First-principles data

1. nickel monosilicide in Pnma, Ir substitutional on Ni: RPBE (remark: not checked against measurements) ΔEf relative to the most stable Ir site (Ni-rich limit set by E_f = 0 for a native defect) 0.00 eV, ΔEf relative to the most stable Ir site (Si-rich limit set by E_f = 0 for a native defect) 0.00 eV, E_f − E_f,min for Ir sites at mid-range chemical potentials 0.00 eV